First-principles data

Within B3LYP-D4/C-PCM, the third intermediate in the aqueous cleavage of the Si-N bond of Si(NH2)3-N(SiH3)2 (a cluster model of silicon nitride) by HF with HCl (3 further explicit waters, etchant at 1 mol/L, its parts already together, associative path; at this point: adduct) is found to have a distance between the central Si and the leaving N of 1.733 Å, a Si–O bond distance (new bond) of 1.635 Å and an angle θ between the newly formed bond and the bond to the leaving group (LG) of 119 °.
Within B3LYP-D4/C-PCM, the second transition state in the aqueous cleavage of the Si-N bond of Si(NH2)3-N(SiH3)2 (a cluster model of silicon nitride) by F⁻ (3 further explicit waters, etchant at 1 mol/L, associative path; at this point: Si-N breaks) is found to have a distance between the central Si and the leaving N of 2.794 Å and a magnitude of the imaginary frequency ν‡ of 71 cm⁻¹.
the silicon nitride cluster model Si(OH)₃-N(SiH₃)₂ in the second intermediate state of its H₂SO₄-facilitated Si–N hydrolysis in water (3 further explicit waters, etchant at 1 mol/L, its parts already together, associative path; at this point: adduct) was studied in B3LYP-D4/C-PCM, where its distance between the central Si and the leaving N equals 2.063 Å.
Within ωB97X-D3(BJ), the gas-phase silylation TS for SiH₃N(CH₃)₂ + SiH₄ → Si₂H₆ + HN(CH₃)₂ (along the singlet reaction coordinate) is found to have a breaking Si–N bond length of 1.85 Å, a Si–N Mayer BO (bond being broken) of 0.76, a breaking H–Si bond length of 2.16 Å, a H–Si Mayer BO (bond being broken) of 0.40, a forming Si–Si bond length of 3.08 Å and a Si-Si Mayer bond order (forming bond) of 0.34.